formula; space group; case; functional; surface energy γ [J/m²]
Na2NiF4; Pbam; (101) surface; DFT-r2SCAN; 0.62
ErZn12(111) surface; No. 139; -; DFT-r2SCAN; 1.17
Ho3CBi(100) surface; No. 221; -; r2SCAN+rVV10; 0.99
As2Te2S(001) surface; No. 12; -; r2SCAN+rVV10; 0.24
DyCoB; P4/nmm; (001) surface, no spin; r2SCAN+rVV10; 1.02
pyrite-type magnesium ditelluride(302) surface; No. 205; -; DFT-r2SCAN; 0.42
Ti6AuSn(312) surface; No. 200; -; DFT-r2SCAN; 2.01
Hf4TaRu5(111) surface; No. 123; -; DFT-r2SCAN; 2.53